Simulation summary

- 2H-MoS2 (space group P63/mmc), O on S's site next to Se on S's site, 2H polytype, at the measured lattice, charge 0, atom: O with 3 Mo at 2.06 to 2.07 Å, part of the defect: HSE06 ΔSCF on r2SCAN geometries (remark: such values missed their lab check) O 1s BE shift referenced to the oxygen-on-sulfur defect with charge 0 0.01 eV